amorphous InGaZnO4, Ga atom (neighbours O at 1.81, 1.82, 1.86 and 1.90 Å; nearest metal Zn at 3.09 Å; 2.46 Å from the defect) at interstitial H (charge +1; as a hydroxyl; nearest metals Ga at 2.5 Å, Ga at 2.6 Å, In at 2.6 Å, Ga at 2.9 Å and Zn at 3.1 Å) by HSE06 ΔSCF on r2SCAN geometries (remark: not checked against measurements; a learned potential made the glass; without the cell's charged background, about 0.2 eV higher per unit of positive charge) -> core-level Ga 2p binding-energy shift (relative to its element's mean in the defect-free film) 0.39 eV